First-principles data

Calculations on the etch step (*O)SiF3 + HF(g) + NH3(g) → *OH + NH3(g) + SiF4(g) (HF breaking the last Si-O back bond, with NH3 as the proton's relay; once the site has reacted with 2 HF) on amorphous SiO2 surface bearing 1.4 free OH groups per square nanometer (reaction site: Si, initial bonds to F: 1.56, 1.57 and 1.58 Å, to O: 1.59 Å, bond broken: 1.59 Å, cell area: 1.45 nm²) with HSE06-D3(BJ)//r2SCAN+rVV10 (remark: one patch of a glass that a learned potential made; one site of one small amorphous model; the saddle covers only a later part of the step; the surface is metastable, as it has a lower form) yield a calculated electronic gap of the thin slab model at the TS geometry, counting surface states of 6.75 eV.
Calculations on the reaction N-Zr(NMe2)3* + NH3 + NH3 → N-Zr(NH2)(NMe2)2* + HNMe2 + NH3 (co-reactant's ligand exchange; following N-H* + Zr(NMe2)4 → N-Zr(NMe2)3* + HNMe2; the grafted Zr is bonded to one NH and one NH2 of the surface) on β-Si3N4(0001) with NH2 at 6.0 × 10¹⁴ cm⁻² and NH at 6.0 × 10¹⁴ cm⁻² (periodic cell with a 1.50 nm² cross section) with HSE06-D3(BJ)//r2SCAN+rVV10 yield a calculated thin-slab E_g including surface states prior to reaction of 3.81 eV, a pre-reaction HOMO level of the slab relative to E_vac of -4.87 eV, a pre-reaction slab LUMO (vs. vacuum) of -1.07 eV, a calculated E_gap (thin slab, incl. surface states, TS) of 3.98 eV, a calculated thin-slab band gap including surface states after the reaction and removal of any gaseous product of 4.06 eV and a highest occupied level of the slab relative to the vacuum level after the reaction and removal of any gaseous product of -4.91 eV.
Calculations on the etch step (*Si)(*SiH)2Si• + Cl2(g) → (*Si)(*SiH)2SiCl + Cl(g) (the dangling bond taking Cl from Cl2) on Si(110) surface with each topmost Si atom bonded to one H atom (periodic slab with a lateral area of 1.25 nm²) with HSE06-D3(BJ)//r2SCAN+rVV10 (remark: its k-points omit Γ, so the gap may be too wide) yield a calculated E_g of the thin slab before reaction, surface states included of 1.57 eV, an E_HOMO (slab, before reaction, vs. vacuum) of -5.28 eV and an E_LUMO (slab, before reaction, vs. vacuum) of -3.71 eV.